Crystal; Case; Theory; Remark; Result
gallium zinc oxide (amorphous, 2 Ga per 1 Zn); "O atom (bonded to 2 Ga and 1 Zn; 3.24 Å from the defect) at an O vacancy with two H 3.4 and 5.8 Å away (charge +2; as one H on metal and a hydroxyl; the missing O was bonded to 2 Ga and 1 Zn; the metals nearest to the vacant site are Ga at 1.7 Å, Ga at 2.0 Å, Zn at 2.2 Å, Ga at 3.3 Å and Zn at 3.4 Å)"; r²SCAN; "such values missed their lab check; a learned potential made the glass; includes a lasting rearrangement of the glass"; "¹⁷O quadrupole coupling constant (C_Q) 5.87 MHz; quadrupolar asymmetry parameter ηQ 0.59"
gallium zinc oxide (amorphous, 5 Ga per 1 Zn); "O atom (bonded to 2 Ga and 2 Zn; 3.61 Å from the defect) at an O vacancy (charge +2; the missing O was bonded to 3 Ga; nearest metals Ga at 2.0 Å, Ga at 2.2 Å, Ga at 2.2 Å, Ga at 3.1 Å and Ga at 3.6 Å)"; HSE06 on r²SCAN geometries; "such values missed their lab check; a learned potential made the glass"; ¹⁷O quadrupole coupling constant (C_Q) -2.77 MHz
amorphous mixed oxide of indium, gallium and zinc in the atomic proportions 4:1:1; "O atom (bonded to 4 In; 3.46 Å from the defect) at interstitial H (charge -1; as a hydroxyl; nearest metals Zn at 2.4 Å, In at 2.5 Å, Zn at 2.7 Å, In at 2.8 Å and In at 3.0 Å)"; LAK on r²SCAN geometries; "such values missed their lab check; a learned potential made the glass; it may ionize in a larger cell; metals trap two of the electrons, and in HSE06 such forms are almost never as stable as charge +1; the sign means little, as η is near 1"; ¹⁷O quadrupole coupling constant (C_Q) -1.75 MHz
amorphous Ga-Zn oxide (Ga:Zn = 1:1); "O atom (bonded to 1 Ga and 3 Zn; 3.88 Å from the defect) at interstitial H (charge -1; as H on metal; nearest metals Zn at 1.7 Å, Zn at 1.7 Å, Ga at 2.6 Å, Ga at 3.0 Å and Zn at 3.4 Å)"; HSE06 on r²SCAN geometries; "such values missed their lab check; a learned potential made the glass; the structure isn't a minimum in HSE06; usually not the lowest form at this charge"; ¹⁷O quadrupole coupling constant (C_Q) -3.67 MHz
amorphous In-Ga oxide (In:Ga = 3:1); "O atom (bonded to 2 In and 1 Ga; 2.39 Å from the defect) at interstitial H (charge -1; as H on metal; nearest metals In at 1.8 Å, Ga at 2.1 Å, In at 2.7 Å, In at 2.9 Å and In at 3.3 Å)"; r²SCAN; "such values missed their lab check; a learned potential made the glass; usually not the lowest form at this charge"; "¹⁷O quadrupole coupling constant (C_Q) 3.67 MHz; quadrupolar asymmetry parameter ηQ 0.69"
amorphous In-Ga oxide (In:Ga = 1:5); "O atom (bonded to 3 Ga; 1.87 Å from the defect) at interstitial H (charge -1; as a hydroxyl; nearest metals Ga at 2.5 Å, Ga at 2.5 Å, Ga at 2.6 Å, Ga at 2.6 Å and Ga at 3.0 Å)"; r²SCAN; "such values missed their lab check; a learned potential made the glass; metals trap two of the electrons, and in HSE06 such forms are almost never as stable as charge +1"; "¹⁷O quadrupole coupling constant (C_Q) 3.53 MHz; quadrupolar asymmetry parameter ηQ 0.46"
indium gallium oxide (amorphous, 2 In per 1 Ga); "O atom (bonded to 4 In; 2.56 Å from the defect) at an O vacancy holding one H (charge +1; as H on metal; the missing O was bonded to 4 In; nearest metals In at 2.2 Å, In at 2.2 Å, In at 2.5 Å, In at 2.6 Å and Ga at 3.6 Å)"; HSE06 on r²SCAN geometries; "such values missed their lab check; a learned potential made the glass"; ¹⁷O quadrupole coupling constant (C_Q) 3.83 MHz
indium zinc oxide (amorphous, 5 In per 1 Zn); "O atom (bonded to 4 In; 3.35 Å from the defect) (the higher in coupling of 2 such) at an O vacancy with one H 3.7 Å away (charge -1; as H on metal; the missing O was bonded to 3 In; the metals nearest to the vacant site are In at 1.9 Å, In at 2.0 Å, In at 2.4 Å, In at 2.7 Å and Zn at 4.0 Å)"; HSE06 on r²SCAN geometries; "such values missed their lab check; a learned potential made the glass; the structure isn't a minimum in HSE06; it may ionize in a larger cell; metals trap two of the electrons, and in HSE06 such forms are almost never as stable as charge +1"; ¹⁷O quadrupole coupling constant (C_Q) 2.87 MHz
amorphous mixed oxide of indium, gallium and zinc in the atomic proportions 1:4:1; O atom (bonded to 3 Ga at 1.85 to 2.09 Å) (the lower in coupling of 2 such), quenched sample no. 8, free of defects; LAK on r²SCAN geometries; "such values missed their lab check; a learned potential made the glass"; ¹⁷O quadrupole coupling constant (C_Q) 3.71 MHz
amorphous mixed oxide of indium, gallium and zinc in the atomic proportions 3:2:1; O atom (bonded to 4 In at 2.15 to 2.56 Å), quenched sample no. 3, free of defects; r²SCAN with semicore states; "such values missed their lab check; a learned potential made the glass"; ¹⁷O quadrupole coupling constant (C_Q) 3.62 MHz
amorphous Ga2O3; "O atom (bonded to 3 Ga; 2.46 Å from the defect) at an O vacancy holding one H (charge -1; as H on metal; the missing O was bonded to 3 Ga; nearest metals Ga at 1.4 Å, Ga at 1.7 Å, Ga at 2.1 Å, Ga at 3.1 Å and Ga at 3.5 Å)"; HSE06 on r²SCAN geometries; "such values missed their lab check; a learned potential made the glass; metals trap two of the electrons"; ¹⁷O quadrupole coupling constant (C_Q) 4.95 MHz
amorphous In-Ga-Zn oxide (In:Ga:Zn = 1:3:2); "O atom (bonded to 2 Ga and 1 Zn; 3.43 Å from the defect) at an O vacancy (charge +2; the missing O was bonded to 1 In, 1 Ga and 2 Zn; nearest metals Ga at 1.9 Å, Zn at 2.3 Å, Zn at 2.3 Å, In at 2.8 Å and Zn at 3.4 Å)"; HSE06 on r²SCAN geometries; "such values missed their lab check; a learned potential made the glass"; ¹⁷O quadrupole coupling constant (C_Q) 4.25 MHz
amorphous mixed oxide of indium, gallium and zinc in the atomic proportions 2:3:1; "O atom (bonded to 3 In and 1 Zn; 3.96 Å from the defect) at an O vacancy (charge +2; the missing O was bonded to 3 In and 1 Ga; nearest metals In at 2.4 Å, In at 2.4 Å, In at 2.5 Å, Ga at 2.6 Å and Ga at 2.6 Å)"; LAK on r²SCAN geometries; "such values missed their lab check; a learned potential made the glass; includes a lasting rearrangement of the glass"; ¹⁷O quadrupole coupling constant (C_Q) -1.37 MHz
amorphous In-Ga-Zn oxide (In:Ga:Zn = 2:1:3); "O atom (bonded to 4 Zn; 3.19 Å from the defect) at an O vacancy holding one H (charge -1; as H on metal; the missing O was bonded to 1 In and 3 Zn; nearest metals Zn at 2.0 Å, Zn at 2.2 Å, In at 2.2 Å, Zn at 2.4 Å and Zn at 3.2 Å)"; LAK on r²SCAN geometries; "such values missed their lab check; a learned potential made the glass; it may ionize in a larger cell; metals trap two of the electrons, and in HSE06 such forms are almost never as stable as charge +1"; ¹⁷O quadrupole coupling constant (C_Q) -1.71 MHz
amorphous mixed oxide of indium, gallium and zinc in the atomic proportions 3:1:1; "O atom (bonded to 2 In and 1 Ga; 3.62 Å from the defect) at an O vacancy with one H 3.6 Å away (charge -1; as H on metal; the missing O was bonded to 2 In and 1 Zn; the metals nearest to the vacant site are In at 1.6 Å, In at 2.1 Å, In at 2.2 Å, Zn at 2.6 Å and Zn at 3.1 Å)"; LAK on r²SCAN geometries; "such values missed their lab check; a learned potential made the glass; it may ionize in a larger cell; metals trap two of the electrons, and in HSE06 such forms are almost never as stable as charge +1"; ¹⁷O quadrupole coupling constant (C_Q) 3.94 MHz
amorphous In-Zn oxide (In:Zn = 1:2); "O atom (bonded to 1 In and 4 Zn; to 4 Zn without the defect; 2.82 Å from the defect) at an O vacancy (charge 0; the missing O was bonded to 2 In and 2 Zn; nearest metals Zn at 2.1 Å, Zn at 2.2 Å, In at 2.3 Å, In at 2.6 Å and Zn at 3.3 Å)"; LAK on r²SCAN geometries; "such values missed their lab check; a learned potential made the glass; the sign means little, as η is near 1"; ¹⁷O quadrupole coupling constant (C_Q) 2.19 MHz
amorphous In-Zn oxide (In:Zn = 2:1); O atom (bonded to 2 In and 2 Zn at 1.89 to 2.19 Å), defect-free, quenched sample 5; LAK on r²SCAN geometries; "such values missed their lab check; a learned potential made the glass"; ¹⁷O quadrupole coupling constant (C_Q) 2.04 MHz
indium zinc oxide (amorphous, 1 In per 3 Zn); "O atom (bonded to 1 In and 3 Zn; 3.99 Å from the defect) at an O vacancy with one H 3.4 Å away (charge -1; as H on metal; the missing O was bonded to 3 In and 1 Zn; the metals nearest to the vacant site are In at 1.7 Å, Zn at 2.0 Å, Zn at 2.2 Å, Zn at 2.7 Å and Zn at 3.0 Å)"; r²SCAN; "such values missed their lab check; a learned potential made the glass; it may ionize in a larger cell; metals trap two of the electrons, and in HSE06 such forms are almost never as stable as charge +1; the sign means little, as η is near 1"; "¹⁷O quadrupole coupling constant (C_Q) -1.26 MHz; quadrupolar asymmetry parameter ηQ 0.98"
amorphous mixed oxide of indium, gallium and zinc in the atomic proportions 1:1:2; "O atom (bonded to 2 Ga and 1 Zn; 2.85 Å from the defect) (the higher in coupling of 2 such) at interstitial H (charge -1; as a hydroxyl; nearest metals Zn at 2.5 Å, Ga at 2.5 Å, Zn at 2.6 Å, Ga at 2.7 Å and Zn at 2.8 Å)"; r²SCAN; "such values missed their lab check; a learned potential made the glass; metals trap two of the electrons, and in HSE06 such forms are almost never as stable as charge +1; includes a lasting rearrangement of the glass"; "¹⁷O quadrupole coupling constant (C_Q) 5.99 MHz; quadrupolar asymmetry parameter ηQ 0.18"
indium gallium oxide (amorphous, 1 In per 2 Ga); "O atom (bonded to 1 In and 2 Ga; 3.72 Å from the defect) at interstitial H (charge -1; as a hydroxyl; nearest metals Ga at 2.5 Å, In at 2.7 Å, Ga at 2.8 Å, Ga at 3.0 Å and In at 3.1 Å)"; HSE06 on r²SCAN geometries; "such values missed their lab check; a learned potential made the glass; metals trap two of the electrons, and in HSE06 such forms are almost never as stable as charge +1"; ¹⁷O quadrupole coupling constant (C_Q) 5.81 MHz
amorphous mixed oxide of indium, gallium and zinc in the atomic proportions 1:3:6; "O atom (bonded to 1 Ga and 2 Zn; 3.01 Å from the defect) at an O vacancy (charge +2; the missing O was bonded to 1 Ga and 3 Zn; nearest metals Zn at 2.3 Å, Zn at 2.5 Å, Zn at 2.6 Å, Ga at 2.8 Å and Zn at 3.2 Å)"; HSE06 on r²SCAN geometries; "such values missed their lab check; a learned potential made the glass; includes a lasting rearrangement of the glass"; ¹⁷O quadrupole coupling constant (C_Q) 4.75 MHz
amorphous In-Ga-Zn oxide (In:Ga:Zn = 5:1:6); O atom (bonded to 3 In and 1 Zn at 2.09 to 2.20 Å), defect-free, quenched sample 7; LAK on r²SCAN geometries; "such values missed their lab check; a learned potential made the glass"; ¹⁷O quadrupole coupling constant (C_Q) -2.88 MHz
gallium zinc oxide (amorphous, 1 Ga per 2 Zn); "O atom (bonded to 3 Ga; 2.60 Å from the defect) at an O vacancy (charge 0; the missing O was bonded to 1 Ga and 2 Zn; nearest metals Ga at 1.5 Å, Zn at 1.5 Å, Zn at 2.1 Å, Ga at 3.2 Å and Zn at 3.4 Å)"; LAK on r²SCAN geometries; "such values missed their lab check; a learned potential made the glass"; ¹⁷O quadrupole coupling constant (C_Q) 5.43 MHz
amorphous mixed oxide of indium, gallium and zinc in the atomic proportions 10:1:1; "O atom (bonded to 4 In; 3.37 Å from the defect) (the lower in coupling of 2 such) at an O vacancy (charge +2; the missing O was bonded to 2 In and 1 Zn; nearest metals In at 2.4 Å, Zn at 2.5 Å, In at 2.6 Å, In at 3.3 Å and In at 3.6 Å)"; r²SCAN; "such values missed their lab check; a learned potential made the glass; the structure isn't a minimum in HSE06; includes a lasting rearrangement of the glass; the sign means little, as η is near 1"; "¹⁷O quadrupole coupling constant (C_Q) 1.72 MHz; quadrupolar asymmetry parameter ηQ 0.92"